{"compound": "GaCoFeRu", "space_group": "F-43m", "system": "Zn_Co center, 25% Zn-doped", "method": "optPBE-vdW", "mean density of states in a window of roughly ±0.4 eV centred on EF [states/eV per atom]": 0.574, "spin polarization ratio near the Fermi energy [%]": -12.15, "net spin magnetic moment per cell [μB]": 16.87, "largest local spin magnetic moment μ_spin [μB]": 2.809}
{"compound": "InSbTe2", "space_group": "R-3m", "method": "PBEsol", "heat of formation [eV atom⁻¹]": -0.17}